First-principles data

crystal & space group & system & theory & cleavage energy E$_{cl}$ [J/m^2] \\
\hline
Ca$_2$In$_2$S$_5$ & P-3m1, no. 164 & ultrathin sheet, 1 layer & PET-OMAD-S+D3(BJ) (machine-learned potential) & 0.44 \\
PtS2 & R-3m & sheet, 1 layer & r2SCAN+D3(BJ) & 0.40 \\
ZrBrCl & P2$_1$/m, no. 11 & ultrathin sheet, 1 layer & HSE06+D3 & 0.20 \\
BiSeBr & P3m1 & sheet, 4 layers & r2SCAN+D3(BJ) & 0.28 \\
Hf$_2$TiSe$_4$Te$_2$ & Cm, no. 8 & ultrathin sheet, 1 layer & r2SCAN+D3(BJ) & 0.35 \\
In$_2$Sb$_4$Se$_4$Te$_5$ & Cm, no. 8 & ultrathin sheet, 1 layer & rVV10 & 0.41 \\
α-SnO & - & ultrathin sheet, 2 layers & rev-vdW-DF2 & 0.42 \\
Hf$_2$SeTe$_3$ & Pm, no. 6 & ultrathin sheet, 3 layers & rVV10 & 0.42 \\
BiSbSe$_2$Te & R3m, no. 160 & ultrathin sheet, 2 layers & r2SCAN+D3(BJ) & 0.33 \\
ZrS2Br2 & P-1 & sheet, 2 layers & r2SCAN+D3(BJ) & 0.24 \\
As$_2$Se$_3$ & P-3m1, no. 164 & ultrathin sheet, 1 layer & HSE06+D3 & 0.24 \\
HfSe2 & R-3m & sheet, 4 layers & HSE06+D3 & 0.23 \\